First-principles data

crystal & space group & theory & remark & result \\
\hline
MgCdHgCuO4 & Cm & DFT (LDA) & doubtful: it includes the strain energy of another functional's geometry & E_form -1.1 eV per atom \\
CaAuAs & P63mc & PET-OMAD-S (machine-learned potential) & without LO-TO splitting & highest Γ-point phonon frequency 221 cm^-1 \\